First-principles data

Ba3SrIrO6 in No. 167 by r2SCAN => NV (300 K) 9.3e+19 cm⁻³, energy separation to the next valence band of the same spin 0.02 eV, E_VBM − E_VBM(opposite spin) 0.16 eV
NiPd2Pt2 in No. 139 by r2SCAN => nickel 3d occupation number per atom 8.6, centroid of the occupied Ni 3d PDOS (EF = 0) -2.32 eV, palladium 4d occupation number per atom 9.3, centroid of the occupied Pd 4d PDOS (EF = 0) -2.56 eV, platinum 5d occupation number per atom 9.0, centroid of the occupied Pt 5d PDOS (EF = 0) -3.40 eV
C6HF3N4 in No. 19 by r2SCAN+rVV10 shifted to the HSE06 gap => refractive index at 589 nm for light polarized along a 1.76, refractive index for 589 nm light polarised parallel to the b-axis 1.68, index of refraction for c-polarized light (589 nm) 1.79
CaV2(PO4)3 in No. 5 by r2SCAN+U shifted to the HSE06 gap => refractive index for 589 nm light polarised at an angle of 16° to the a-axis 1.21, refractive index for 589 nm light polarised parallel to the b-axis 1.41, refractive index n for 589 nm light polarised at 51° to the c axis 1.82
Rb3Y2NpSe6 in No. 12 by r2SCAN+rVV10 => maximum sphere-projected spin moment 3.74 Bohr magnetons
ZrAg2 in P6/mmm by r2SCAN => average Bader volume of Zr 16.1 Å³, average Bader volume of Ag 19.9 Å³
RbPb3Br7 in No. 12 by r2SCAN+rVV10 => conduction-band density-of-states effective mass 0.93 m_0, NC (300 K) 2.2e+19 cm⁻³, energy separation to the next conduction band 0.68 eV, hole eff. mass 1.2 m_0, valence-band density-of-states effective mass 3.4 m_0, NV (300 K) 1.6e+20 cm⁻³
FrNaHgF6 in No. 149 by r2SCAN shifted to the HSE06 gap => theoretical absorption onset energy minus bandgap 0.01 eV, threshold energy for direct absorption of 10 per micrometer 2.67 eV, absorption coefficient at 589 nm from direct transitions 0.00 per μm, ideal PCE at 0.5 μm absorber thickness (direct transitions only) 5.8 %
Y3Pd4In7 in C2/m by r2SCAN => unscreened Drude plasma frequency ħω_p 3.59 eV, minimum Drude plasma frequency over polarization directions 2.65 eV, energy of the lowest plasmon mode 12.13 eV, negative of the ratio of the real to the imaginary part of the permittivity at 633 nm 0.60, absorptance averaged over the solar spectrum in the opaque limit 36 %, T_lum (film thickness 10 nm) 30 %
TlPb2LaS4 in No. 10 by r2SCAN+rVV10 => V/N 27.0 Å3/atom
Cu2CoF6 in C2/m by r2SCAN+U => C44 27.0 GPa, C55 25.5 GPa, C66 7.5 GPa, C15 2.4 GPa, C25 14.0 GPa, C35 0.7 GPa
Ta3VRu in No. 12 by r2SCAN => C46 -2.0 GPa